First-principles data

With DFT-HSE06, we obtain for a gold substitutional on silver (next to 2 Ag and 11 Co) in Co₅NiAg₂ [Cm, No. 8] (1 in 6) (remark: doubtful: it includes the strain energy of another functional's geometry) a substitution energy of -0.80 eV.
Calculations on a tungsten substitutional on zirconium in Zr₂InN [P6₃/mmc, No. 194] (1 in 16) with DFT-PBEsol yield a substitution energy of 2.82 eV.
Calculations on a barium substitutional on rubidium (next to 3 Cu, 4 K, 4 Rb and 3 Sb) in Rb₃K₂CuSb₂ [R3̄m, No. 166] (1 in 12) with DFT-r2SCAN (remark: doubtful) yield a substitution energy of 0.46 eV.
Calculations on an arsenic substitutional on antimony (site 1 of 2) in Sc₈BiSb₅ [I4̄, No. 82] (1 in 10) with DFT-HSE06 (remark: doubtful: it includes the strain energy of another functional's geometry) yield a substitution energy of -0.60 eV.
Calculations on a chlorine substitutional on nitrogen in V₃Ga₂N [P4₁32, No. 213] (1 in 4) with PET-MAD-S 1.6 (machine-learned potential) yield a substitution energy of 2.97 eV.
Calculations on a carbon substitutional on boron in CsB₃H₃ [Fm3̄m, No. 225] (1 in 24) with DFT-r2SCAN (remark: doubtful) yield a substitution energy of 2.93 eV.
With DFT-PBEsol, we obtain for a silicon substitutional on indium (8-fold site) in In₁₀Sn₄Bi [I4/m, No. 87] (1 in 20) (remark: doubtful) a substitution energy of 0.96 eV.
Calculations on Co substituting for Sn in Cu3Sn [P63/mmc] (1 in 6) with SevenNet-0 (machine-learned potential) yield a substitution energy of 1.09 eV.
With PET-OMat-S (machine-learned potential), we obtain for Hf substituting for Co in L10 CoPt [P4/mmm] (1 in 16) a substitution energy of -2.44 eV.
With DFT-HSE06, we obtain for a vanadium substitutional on titanium (site 1 of 2) in Ti₃Sn [I4/mmm, No. 139] (1 in 27) (remark: doubtful: the cells may be in different spin or electronic states, so their differences needn't come from the stated change) a substitution energy of -2.00 eV.
With DFT-PBEsol, we obtain for a tin substitutional on gallium (next to 4 Co and 4 Fe) in FeCo₃Ga₄ [P4/mmm, No. 123] (1 in 16) a substitution energy of 1.04 eV.
With OFR2, we obtain for an indium substitutional on scandium in scandium monotelluride (ScTe) [P6₃/mmc, No. 194] (1 in 16) (remark: doubtful: it includes the strain energy of another functional's geometry) a substitution energy of 2.13 eV.
With DFT-HSE06, we obtain for Pt substituting for Pd in PdCuZn2 [P4/mmm] (1 in 8) a substitution energy of -0.09 eV.
Calculations on a scandium substitutional on tungsten (site 2 of 2) in TiW₂NbO₈ [Pmm2, No. 25] (1 in 4) with DFT-PBEsol yield a substitution energy of -6.02 eV.
With r²SCAN+SOC, we obtain for Sb substituting for Sn (site 1 of 8) in AuCuSn2 [P3m1] (1 in 24) (remark: doubtful: it includes the strain energy of another functional's geometry) a substitution energy of 0.20 eV.
Calculations on Mn substituting for Fe in ScCoFeSi2 [I-4m2] (1 in 5) with DFT-PBEsol yield a substitution energy of 0.47 eV.
With OFR2, we obtain for Ca substituting for In in rock-salt InSe [Fm-3m] (1 in 16) (remark: doubtful: it includes the strain energy of another functional's geometry) a substitution energy of -2.83 eV.
Calculations on a cadmium substitutional on titanium in corundum-type titanium(III) oxide [R3̄c, No. 167] (1 in 16) with DFT-HSE06 yield a substitution energy of 4.32 eV.
Calculations on Sr substituting for Rb in RbBaBr3 [Pmmn] (1 in 6) with PET-OMat-S (machine-learned potential) yield a substitution energy of 0.00 eV.
With MACE-MPA-0 (machine-learned potential), we obtain for Zn substituting for Ru in Ba2LaRuO6 [R-3] (1 in 4) (remark: not the ground state) a substitution energy of 2.57 eV.
Calculations on a gallium substitutional on germanium in Hf₃GeO₈ [I4̄2m, No. 121] (1 in 4) with AM05 (remark: doubtful: it includes the strain energy of another functional's geometry) yield a substitution energy of 1.57 eV.
Calculations on a germanium substitutional on arsenic (site 1 of 6) in GaAlAs₂ [P1, No. 1] (1 in 12) with MACE-MPA-0 (machine-learned potential) yield a substitution energy of 1.29 eV.
With DFT-r2SCAN, we obtain for a sulfur substitutional on arsenic in Sr₃AsSb [Pmmn, No. 59] (1 in 6) a substitution energy of -0.88 eV.
Calculations on a titanium substitutional on silver in α-silver gallium oxide [R3̄m, No. 166] (1 in 7) with DFT-r2SCAN yield a substitution energy of -0.88 eV.